DFT results

## Cr in the symmetric tilt Σ3(112)/[1-10] GB of fcc Cu, areal solute density 1/0.63 nm⁻²
RPBE results
remark: only its sign in r2SCAN was checked against measurements
Rice-Wang change in the work of separation per solute atom (negative if embrittling) (solute left where the cleavage finds it): 0.15 eV